Compound	Symmetry	Case	Functional	Remark	Result
4H-silicon carbide	P63mc	ruthenium replacing silicon, 4H polytype, q = +1, S = 1/2, hexagonal Si site, near-C1 symmetry	r²SCAN on HSE06 geometries	sensitive to the k-mesh	N↑ − N↓ summed over all C atoms 0.20 electrons; N↑ − N↓ summed over all Ru atoms 0.66 electrons; N↑ − N↓ summed over all Si atoms 0.15 electrons
C	Fd-3m	Mg on C's site next to N on C's site, charge +1, spin 1, about C3v symmetry	r²SCAN on HSE06 geometries	-	N↑ − N↓ summed over all C atoms 1.88 electrons; N↑ − N↓ summed over all Mg atoms 0.12 electrons; N↑ − N↓ summed over all N atoms 0.00 electrons
monoclinic ZrO2	P21/c	C on O's site next to Y on Zr's site, charge +2, spin 1/2, on the O site with 3 Zr at a mean 2.09 Å, about C1 symmetry	DD-PBE0 on HSE06 geometries	-	N↑ − N↓ summed over all C atoms 0.51 electrons; N↑ − N↓ summed over all O atoms 0.29 electrons; N↑ − N↓ summed over all Y atoms 0.00 electrons; N↑ − N↓ summed over all Zr atoms 0.20 electrons
zincblende indium(III) phosphide	-	cadmium replacing indium next to carbon replacing phosphorus, defect charge -1, electron spin 1/2, point symmetry close to C_3v	DD-PBE0 on HSE06 geometries	-	N↑ − N↓ summed over all C atoms 0.62 electrons; N↑ − N↓ summed over all Cd atoms 0.06 electrons; N↑ − N↓ summed over all In atoms 0.02 electrons; N↑ − N↓ summed over all P atoms 0.30 electrons